Relaxed structures from a DFT study of S on N's site at the threading mixed (a+c) dislocation in AlN (P63mc)

They can include metastable forms and reference structures, such as a clean host or a free molecule. Learned potentials proposed many of the starting structures, and made any amorphous part.

The defect in the dipole's cell (Al336N335S, charge +1), relaxed in r2SCAN:
672
Lattice="18.421 -18.8895 1.8583 18.7425 18.8895 -2.6399 0 0 9.9566" pbc="T T T"
N 16.704 11.747 -1.472
N 22.894 11.656 -1.549
Al 27.483 7.239 -1.408
N 19.832 11.697 -1.426
Al 25.935 9.856 -1.272
N 21.571 14.376 -1.28
N 15.372 14.517 -1.302
Al 13.486 9.939 -1.163
N 18.503 14.42 -1.244
Al 24.431 7.21 -1.081
Al 26.062 4.584 -1.042
Al 15.108 7.2 -1.005
Al 22.874 9.872 -1.003
Al 24.463 12.521 -1.023
N 20.407 17.101 -0.968
Al 18.259 7.21 -0.888
Al 21.366 7.2 -0.912
Al 16.653 9.913 -0.944
Al 19.787 9.892 -0.893
Al 15.129 12.633 -0.917
N 17.332 17.175 -0.948
Al 27.879 2.038 -0.76
Al 16.834 4.513 -0.801
Al 19.957 4.516 -0.77
Al 23.034 4.519 -0.841
Al 18.308 12.597 -0.791
Al 21.411 12.569 -0.823
Al 31.38 1.319 -0.666
Al 24.842 1.85 -0.668
Al 34.525 1.047 -0.63
Al 18.681 1.818 -0.579
Al 21.766 1.819 -0.601
Al 20.102 15.287 -0.567
Al 17.047 15.355 -0.565
Al 29.57 -0.476 -0.499
Al 23.579 -0.877 -0.379
Al 26.651 -0.804 -0.383
N 31.872 4.689 -0.299
Al 18.943 18.026 -0.258
Al 25.406 -3.564 -0.105
Al 9.446 0.45 -0.072
Al 33.418 3.73 -0.081
N 7.1 4.411 -0.015
Al 28.548 -3.471 0.112
Al 6.56 0.777 0.056
Al 3.508 0.871 0.066
Al 13.178 -3.684 0.232
N 28.975 4.653 0.333
N 8.835 7.092 0.299
Al 5.436 3.537 0.389
N 10.401 9.906 0.449
Al 30.287 -6.161 0.507
N 10.378 4.266 0.476
N 27.433 7.255 0.471
N 8.719 -4.668 0.628
Al 8.625 3.429 0.601
N 11.966 7.112 0.647
N 25.893 9.883 0.612
Al 11.765 -6.372 0.706
Al 30.549 3.913 0.739
Al 7.195 6.202 0.699
N 7.171 -7.277 0.788
N 26.049 4.562 0.838
N 24.41 7.212 0.805
N 13.517 9.949 0.755
Al 29.011 6.413 0.889
N 15.125 7.193 0.908
N 22.847 9.889 0.889
N 24.409 12.561 0.865
Al 10.253 -9.019 0.975
Al 10.273 -3.875 0.993
N 32.705 -1.488 1.019
N 13.68 4.409 0.96
Al 10.363 6.117 1.038
N 18.268 7.207 1.015
N 21.363 7.2 0.983
Al 27.468 9.012 1.039
N 16.663 9.922 0.962
N 19.777 9.905 1.006
N 15.16 12.666 0.977
N 27.94 1.964 1.124
N 16.855 4.494 1.107
N 19.975 4.504 1.13
N 23.044 4.506 1.051
N 18.286 12.625 1.112
N 21.372 12.598 1.073
Al 8.743 -6.416 1.199
N 5.826 -4.577 1.164
N 31.433 1.418 1.235
N 24.875 1.822 1.231
Al 11.935 8.964 1.185
Al 32.502 -3.284 1.296
N 34.525 1.084 1.273
N 12.505 1.608 1.326
N 15.609 1.761 1.312
N 18.705 1.8 1.323
N 21.793 1.8 1.3
Al 25.977 6.35 1.31
Al 13.513 11.778 1.349
N 20.031 15.324 1.332
N 16.95 15.375 1.324
N 29.561 -0.509 1.371
Al 27.614 3.754 1.396
Al 13.556 6.252 1.413
Al 24.406 8.986 1.37
N 7.799 -1.971 1.497
N 20.525 -0.908 1.533
N 23.608 -0.9 1.521
N 26.674 -0.839 1.513
Al 12.164 3.435 1.538
Al 22.926 6.305 1.544
Al 15.073 9.018 1.455
Al 22.911 11.651 1.54
N 4.735 -1.836 1.606
N 11.323 -1.334 1.631
N 14.355 -0.997 1.633
N 17.441 -0.92 1.567
Al 24.612 3.633 1.644
Al 16.714 6.311 1.594
Al 19.839 6.308 1.633
Al 18.224 9.006 1.581
Al 21.332 8.987 1.553
Al 16.701 11.711 1.6
N 18.88 18.06 1.638
N 22.329 -14.387 1.712
N 19.216 -14.331 1.73
Al 7.388 -3.752 1.726
N 22.338 -3.617 1.734
Al 34.355 -0.721 1.66
Al 15.323 3.579 1.715
Al 19.832 11.683 1.652
Al 15.348 14.423 1.714
N 19.241 -3.614 1.753
N 25.467 -3.589 1.803
Al 31.309 -0.437 1.787
N 9.418 0.482 1.79
Al 18.451 3.611 1.774
Al 21.549 3.61 1.753
N 33.389 3.806 1.789
Al 18.474 14.388 1.844
Al 21.556 14.354 1.806
N 16.157 -14.261 1.891
N 20.935 -11.684 1.873
N 24.081 -11.738 1.929
N 22.548 -9.019 1.932
N 20.936 -6.316 1.874
N 24.059 -6.32 1.911
N 16.173 -3.635 1.862
N 6.567 0.817 1.945
Al 23.374 0.918 1.941
Al 26.478 1 1.883
Al 29.584 1.448 1.94
Al 18.859 -17.966 1.955
N 17.837 -11.64 1.974
N 19.429 -8.99 1.958
N 17.841 -6.308 1.96
Al 4.407 -3.645 1.982
N 28.664 -3.464 2.027
Al 14.131 0.831 2.008
N 3.522 0.898 1.964
Al 17.199 0.896 1.99
Al 20.283 0.905 1.975
Al 33.048 2.032 2.047
N 16.341 -8.978 2.13
N 25.691 -9.031 2.05
N 27.209 -6.261 2.079
N 13.152 -3.761 2.098
Al 17.326 17.134 2.14
Al 20.386 17.076 2.111
Al 20.74 -15.29 2.217
N 14.768 -11.603 2.248
N 14.776 -6.341 2.183
Al 19.017 -1.803 2.208
Al 22.1 -1.799 2.184
Al 25.193 -1.759 2.199
Al 28.299 -1.61 2.208
Al 11.178 0.519 2.176
Al 17.675 -15.236 2.302
Al 15.949 -1.825 2.281
Al 9.493 -1.493 2.334
Al 6.355 -1.019 2.28
Al 3.263 -0.921 2.34
N 5.457 3.572 2.296
Al 22.475 -12.616 2.425
N 13.265 -8.971 2.447
N 30.395 -6.13 2.448
Al 20.808 -4.507 2.376
Al 23.921 -4.499 2.398
Al 12.903 -1.97 2.393
Al 19.377 -12.572 2.453
Al 20.981 -9.9 2.511
Al 19.402 -7.197 2.523
Al 22.5 -7.212 2.491
Al 17.738 -4.506 2.452
Al 27.091 -4.419 2.54
N 8.642 3.436 2.493
N 30.41 3.704 2.506
Al 16.321 -12.523 2.645
Al 17.9 -9.873 2.619
Al 24.1 -9.933 2.552
Al 25.636 -7.2 2.589
N 11.713 -6.342 2.584
N 7.221 6.22 2.607
N 11.723 -11.593 2.669
Al 27.237 -9.958 2.743
Al 16.343 -7.2 2.691
Al 14.718 -4.552 2.651
Al 8.2 1.591 2.65
Al 5.122 1.744 2.659
Al 2.047 1.81 2.666
Al 28.778 -7.134 2.837
N 10.144 -3.659 2.764
Al 31.956 4.618 2.818
N 28.956 6.364 2.77
Al 14.839 -9.848 2.88
N 10.202 -8.995 2.855
N 27.421 8.983 2.923
Al 13.296 -12.469 3.042
Al 13.294 -7.205 3.008
Al 30.364 -4.296 2.994
Al 7.103 4.371 3.047
N 10.418 6.12 2.96
N 8.686 -6.362 3.078
Al 11.704 -4.553 3.099
N 32.237 -3.396 3.105
N 11.971 8.956 3.102
N 25.927 6.313 3.196
Al 11.786 -9.848 3.265
N 27.522 3.672 3.263
N 13.584 6.24 3.323
N 24.369 8.968 3.258
N 13.543 11.787 3.265
Al 10.261 -7.246 3.447
N 12.143 3.446 3.429
N 22.888 6.28 3.438
Al 8.803 7.075 3.357
N 15.092 9.018 3.366
N 21.312 8.983 3.449
N 22.892 11.658 3.429
N 34.293 -0.713 3.528
N 24.551 3.59 3.536
Al 29.083 4.626 3.453
N 16.71 6.3 3.5
N 19.816 6.293 3.533
N 18.221 9.009 3.483
Al 10.365 9.886 3.501
N 16.709 11.736 3.508
N 7.283 -3.665 3.592
N 31.309 -0.492 3.638
N 15.302 3.56 3.621
Al 10.418 4.288 3.559
Al 27.482 7.24 3.57
N 19.83 11.699 3.552
N 15.295 14.475 3.6
Al 8.837 -4.626 3.747
N 18.418 3.587 3.678
N 21.503 3.578 3.652
Al 11.946 7.115 3.707
Al 25.935 9.857 3.706
N 18.463 14.42 3.744
N 21.558 14.377 3.7
N 23.328 0.879 3.842
N 26.433 0.95 3.788
N 29.541 1.339 3.831
Al 13.492 9.931 3.821
N 18.867 -17.936 3.857
Al 7.219 -7.257 3.886
N 4.329 -3.598 3.873
N 14.104 0.797 3.903
N 17.164 0.863 3.889
N 20.242 0.872 3.876
N 33.036 2.064 3.929
Al 26.063 4.582 3.937
Al 24.431 7.21 3.897
Al 32.699 -1.537 3.986
Al 13.656 4.448 4.021
Al 15.109 7.197 3.974
Al 16.656 9.907 4.032
Al 22.874 9.873 3.976
Al 24.461 12.522 3.956
Al 15.141 12.638 4.045
N 20.394 17.101 4.011
N 17.307 17.151 4.038
N 20.753 -15.264 4.119
N 18.978 -1.836 4.107
N 22.064 -1.833 4.085
N 25.164 -1.799 4.101
N 28.262 -1.678 4.107
N 11.157 0.55 4.05
Al 23.034 4.519 4.137
Al 18.26 7.208 4.09
Al 21.366 7.2 4.066
Al 19.787 9.892 4.084
N 17.675 -15.206 4.196
N 15.908 -1.865 4.177
N 9.433 -1.385 4.236
N 6.292 -0.964 4.182
N 3.199 -0.876 4.239
Al 27.885 2.035 4.223
Al 16.835 4.512 4.178
Al 19.958 4.516 4.208
Al 18.303 12.595 4.188
Al 21.408 12.569 4.156
N 19.374 -12.553 4.349
N 22.485 -12.594 4.327
Al 5.839 -4.599 4.263
N 17.696 -4.534 4.345
N 20.779 -4.529 4.275
N 23.905 -4.522 4.303
N 12.883 -2.026 4.271
Al 31.408 1.274 4.337
Al 24.844 1.851 4.309
N 20.975 -9.893 4.41
N 19.376 -7.207 4.419
N 22.491 -7.22 4.395
Al 34.517 1.027 4.361
Al 12.506 1.673 4.397
Al 15.592 1.79 4.386
Al 18.681 1.817 4.399
Al 21.767 1.818 4.377
Al 16.944 15.331 4.383
Al 20.078 15.287 4.406
N 16.301 -12.501 4.531
N 17.877 -9.867 4.511
N 24.11 -9.928 4.459
N 25.644 -7.213 4.503
N 14.656 -4.588 4.535
N 27.089 -4.453 4.451
Al 29.581 -0.478 4.483
N 8.148 1.655 4.541
Al 17.399 -17.007 4.589
N 16.299 -7.214 4.58
Al 7.747 -2.045 4.597
Al 17.423 -0.896 4.645
Al 20.502 -0.89 4.61
Al 23.582 -0.878 4.599
Al 26.653 -0.799 4.599
N 1.997 1.849 4.564
N 5.077 1.789 4.557
N 27.263 -9.967 4.657
Al 4.707 -1.868 4.685
Al 11.295 -1.214 4.727
Al 14.341 -0.955 4.709
N 31.869 4.684 4.682
Al 18.918 18.017 4.717
Al 19.256 -14.359 4.815
Al 22.352 -14.414 4.787
N 14.798 -9.857 4.765
N 28.808 -7.153 4.751
Al 19.226 -3.596 4.832
Al 22.312 -3.599 4.806
N 13.246 -12.496 4.92
N 13.237 -7.234 4.892
N 30.362 -4.287 4.914
Al 16.172 -3.608 4.947
Al 25.428 -3.564 4.861
Al 9.446 0.449 4.907
Al 33.417 3.726 4.895
Al 16.218 -14.292 4.986
Al 24.074 -11.751 4.998
Al 20.949 -11.695 4.951
Al 19.439 -8.986 5.04
Al 22.54 -9.018 5.007
Al 17.845 -6.294 5.044
Al 20.926 -6.304 4.952
Al 24.036 -6.309 4.983
N 11.618 -4.633 4.967
Al 6.56 0.777 5.034
Al 3.507 0.87 5.045
N 7.097 4.408 4.962
Al 17.873 -11.65 5.061
N 11.738 -9.875 5.147
Al 25.665 -9.035 5.117
Al 28.593 -3.45 5.053
Al 16.368 -8.974 5.22
Al 27.167 -6.259 5.15
Al 13.178 -3.684 5.21
Al 14.822 -11.622 5.343
N 10.202 -7.278 5.327
Al 14.798 -6.32 5.277
N 28.971 4.65 5.315
N 8.83 7.082 5.274
Al 5.435 3.536 5.367
N 27.432 7.253 5.45
N 10.386 9.872 5.413
Al 13.308 -8.981 5.542
Al 30.327 -6.185 5.473
N 10.377 4.263 5.453
N 8.717 -4.668 5.607
Al 8.624 3.427 5.578
N 11.965 7.107 5.625
N 25.894 9.883 5.59
Al 11.765 -6.372 5.684
Al 32.086 -3.478 5.667
Al 30.544 3.906 5.718
Al 7.191 6.196 5.676
N 13.514 9.945 5.739
Al 11.782 -11.618 5.769
N 7.17 -7.276 5.766
N 26.05 4.557 5.818
N 24.411 7.211 5.784
N 24.41 12.561 5.843
N 32.635 -1.607 5.857
N 13.68 4.407 5.938
Al 29.01 6.411 5.869
N 15.124 7.19 5.887
N 16.667 9.907 5.939
N 22.848 9.888 5.867
Al 10.253 -9.018 5.953
Al 10.272 -3.875 5.972
N 23.044 4.505 6.03
Al 10.361 6.112 6.015
N 18.27 7.202 5.994
N 21.364 7.199 5.961
Al 27.468 9.011 6.018
N 19.778 9.902 5.984
N 15.176 12.646 5.964
N 5.821 -4.576 6.143
N 27.942 1.948 6.106
N 16.855 4.493 6.085
N 19.975 4.503 6.108
N 18.289 12.617 6.093
N 21.373 12.597 6.052
Al 8.743 -6.415 6.178
N 31.438 1.36 6.231
N 24.875 1.82 6.209
Al 11.93 8.956 6.165
N 34.507 1.035 6.258
N 12.505 1.607 6.305
N 15.609 1.76 6.29
N 18.704 1.799 6.301
N 21.792 1.8 6.278
Al 25.978 6.347 6.288
Al 24.407 8.985 6.348
Al 13.495 11.781 6.33
N 20.04 15.325 6.305
N 16.958 15.359 6.299
N 29.568 -0.561 6.359
Al 27.615 3.743 6.377
Al 13.556 6.25 6.392
Al 15.071 9.014 6.434
N 17.349 -16.976 6.484
N 7.797 -1.971 6.475
N 17.44 -0.92 6.545
N 20.523 -0.908 6.51
N 23.602 -0.9 6.498
N 26.666 -0.845 6.494
Al 12.163 3.433 6.516
Al 22.927 6.304 6.522
Al 21.333 8.986 6.531
Al 22.913 11.65 6.518
N 4.73 -1.836 6.584
N 11.323 -1.335 6.609
N 14.354 -0.998 6.611
Al 34.262 -0.802 6.587
Al 24.612 3.631 6.623
Al 16.714 6.31 6.573
Al 19.84 6.306 6.612
Al 18.227 8.999 6.56
Al 16.711 11.685 6.575
Al 19.837 11.679 6.631
N 18.88 18.059 6.614
N 22.328 -14.388 6.69
N 19.215 -14.331 6.709
Al 7.385 -3.751 6.704
N 19.238 -3.614 6.731
N 22.328 -3.617 6.709
Al 15.323 3.578 6.693
Al 21.549 3.609 6.732
N 16.172 -3.635 6.84
N 25.436 -3.592 6.766
Al 31.333 -0.528 6.752
N 9.417 0.481 6.769
Al 18.451 3.611 6.753
N 33.392 3.789 6.762
Al 15.459 14.348 6.759
Al 18.495 14.387 6.807
Al 21.561 14.354 6.781
Al 18.858 -17.966 6.936
N 16.157 -14.261 6.87
N 20.934 -11.685 6.851
N 24.078 -11.741 6.906
N 19.428 -8.99 6.936
N 22.545 -9.021 6.91
N 17.839 -6.308 6.938
N 20.933 -6.317 6.852
N 24.052 -6.323 6.889
N 6.565 0.817 6.923
N 3.518 0.897 6.943
Al 23.372 0.918 6.919
Al 26.473 0.994 6.866
Al 29.583 1.383 6.904
N 17.836 -11.64 6.952
N 25.685 -9.039 7.027
Al 4.399 -3.645 6.96
N 28.572 -3.511 6.952
Al 14.13 0.831 6.986
Al 17.199 0.896 6.968
Al 20.282 0.905 6.953
Al 33.045 2.009 7.021
N 16.341 -8.978 7.109
N 27.188 -6.279 7.062
N 13.152 -3.761 7.076
Al 17.324 17.136 7.103
Al 20.387 17.076 7.086
Al 20.739 -15.291 7.196
N 14.767 -11.604 7.227
N 14.776 -6.342 7.161
Al 19.015 -1.803 7.186
Al 22.095 -1.799 7.162
Al 25.18 -1.762 7.176
Al 28.275 -1.638 7.187
Al 11.177 0.518 7.154
Al 17.673 -15.239 7.282
Al 15.948 -1.826 7.259
Al 9.492 -1.493 7.312
Al 6.351 -1.019 7.258
Al 3.254 -0.922 7.318
N 5.455 3.571 7.274
Al 19.376 -12.573 7.432
Al 22.473 -12.618 7.403
N 13.264 -8.972 7.426
N 30.333 -6.225 7.371
Al 17.736 -4.506 7.43
Al 20.802 -4.507 7.354
Al 23.9 -4.501 7.375
Al 12.902 -1.971 7.371
Al 20.979 -9.901 7.49
Al 24.095 -9.938 7.531
Al 19.4 -7.198 7.502
Al 22.494 -7.215 7.471
Al 27.009 -4.434 7.513
N 8.64 3.435 7.47
N 30.423 3.703 7.486
Al 16.32 -12.524 7.624
N 11.722 -11.595 7.648
Al 17.899 -9.874 7.598
Al 25.619 -7.214 7.573
N 11.713 -6.343 7.562
Al 14.717 -4.552 7.63
Al 8.199 1.591 7.629
Al 5.12 1.742 7.637
Al 2.041 1.807 7.644
N 7.219 6.217 7.585
Al 27.227 -9.976 7.72
Al 16.342 -7.2 7.67
N 10.144 -3.66 7.743
N 28.958 6.363 7.748
N 10.202 -8.995 7.834
Al 28.744 -7.199 7.819
Al 31.965 4.614 7.792
Al 14.838 -9.849 7.858
Al 29.987 -4.468 7.931
N 10.417 6.117 7.938
N 27.422 8.982 7.901
Al 13.295 -12.471 8.02
Al 13.294 -7.206 7.987
S 32.054 -3.406 7.996
Al 7.102 4.369 8.026
N 8.687 -6.362 8.056
Al 11.704 -4.554 8.077
N 11.967 8.951 8.082
Al 11.786 -9.849 8.244
N 27.522 3.674 8.24
N 25.927 6.314 8.174
N 24.369 8.968 8.236
N 13.525 11.803 8.246
N 13.585 6.239 8.302
Al 8.801 7.071 8.338
N 15.089 9.023 8.345
Al 10.262 -7.247 8.426
N 12.144 3.446 8.408
Al 29.088 4.622 8.427
N 22.888 6.28 8.417
N 21.312 8.982 8.427
N 34.284 -0.714 8.499
N 24.551 3.59 8.514
Al 10.419 4.288 8.538
N 16.709 6.301 8.478
N 19.815 6.294 8.512
N 18.219 9.012 8.463
Al 10.358 9.876 8.489
N 7.285 -3.665 8.57
N 31.314 -0.462 8.64
N 15.302 3.56 8.599
N 21.503 3.578 8.63
Al 8.838 -4.626 8.725
N 18.418 3.588 8.656
Al 11.946 7.114 8.686
N 18.862 -17.944 8.835
N 23.326 0.879 8.821
N 26.427 0.949 8.768
N 29.52 1.333 8.79
Al 7.219 -7.258 8.864
N 4.333 -3.598 8.85
N 14.104 0.797 8.881
N 17.164 0.863 8.867
N 20.241 0.872 8.854
N 33.036 2.07 8.905
N 11.157 0.55 9.029
Al 13.656 4.448 8.999
N 20.751 -15.267 9.098
N 18.976 -1.836 9.085
N 22.061 -1.833 9.064
N 25.156 -1.801 9.078
N 28.257 -1.691 9.08
Al 32.717 -1.394 9.131
N 17.672 -15.218 9.174
Al 5.841 -4.599 9.24
N 12.883 -2.026 9.25
N 15.907 -1.864 9.155
N 9.434 -1.385 9.213
N 6.292 -0.964 9.16
N 3.2 -0.876 9.217
N 19.372 -12.557 9.327
N 22.484 -12.596 9.305
N 17.694 -4.535 9.324
N 20.774 -4.53 9.254
N 23.889 -4.522 9.282
N 20.973 -9.894 9.389
N 24.107 -9.931 9.438
N 19.375 -7.208 9.398
N 22.488 -7.222 9.374
N 27.03 -4.453 9.427
Al 12.506 1.673 9.375
Al 15.592 1.79 9.365
N 16.301 -12.506 9.509
N 17.876 -9.869 9.489
N 25.636 -7.22 9.483
N 14.656 -4.588 9.513
N 8.148 1.656 9.519
N 1.998 1.849 9.542
N 5.078 1.79 9.535
Al 17.385 -17.026 9.559
N 27.257 -9.979 9.637
N 16.299 -7.215 9.558
Al 7.747 -2.045 9.575
Al 17.422 -0.896 9.623
Al 20.5 -0.89 9.589
N 14.799 -9.858 9.744
N 28.784 -7.201 9.734
Al 4.708 -1.868 9.662
Al 11.295 -1.214 9.705
Al 14.341 -0.955 9.687
Al 19.252 -14.364 9.791
Al 22.35 -14.416 9.765
N 30.068 -4.453 9.777
Al 19.223 -3.596 9.811
Al 22.305 -3.599 9.787
N 13.25 -12.498 9.897
Al 20.948 -11.697 9.93
N 13.237 -7.235 9.87
Al 20.924 -6.304 9.931
N 11.619 -4.634 9.945
Al 16.171 -3.608 9.926
Al 16.217 -14.3 9.961
Al 24.073 -11.753 9.976
Al 17.872 -11.653 10.039
Al 19.439 -8.987 10.018
Al 22.539 -9.019 9.985
Al 17.845 -6.294 10.022
Al 24.032 -6.31 9.962
N 11.739 -9.876 10.125
Al 25.665 -9.038 10.096
Al 27.166 -6.259 10.122
Al 16.368 -8.974 10.198
Al 14.824 -11.623 10.32
N 10.203 -7.279 10.305
Al 14.797 -6.32 10.256
Al 13.309 -8.982 10.521
Al 11.784 -11.62 10.746
N 17.355 -16.973 11.455
